1. Ru in Cu: r²SCAN stacking-fault energy slope 1.537 mJ/m² per at.%, solute-free stacking fault energy 51.074 mJ/m², volume change per dissolved impurity atom 3.059 Å3
2. Ca in Ru: r²SCAN stacking-fault energy slope -51.676 mJ/m² per at.%, solute-free stacking fault energy 702.062 mJ/m², volume change per dissolved impurity atom 8.000 Å3
3. Hg in Au: r²SCAN stacking-fault energy slope -2.899 mJ/m² per at.%, solute-free stacking fault energy 32.428 mJ/m², volume change per dissolved impurity atom 3.359 Å3
4. Cu in Au: r²SCAN stacking-fault energy slope 1.698 mJ/m² per at.%, solute-free stacking fault energy 32.428 mJ/m², volume change per dissolved impurity atom -5.106 Å3
5. dilute alloy of Nb in Ag: r²SCAN stacking-fault energy slope 0.317 mJ/m² per at.%, solute-free stacking fault energy 18.212 mJ/m², volume change per dissolved impurity atom 2.103 Å3
6. dilute alloy of S in Au: r²SCAN stacking-fault energy slope -1.276 mJ/m² per at.%, solute-free stacking fault energy 32.428 mJ/m², volume change per dissolved impurity atom 5.028 Å3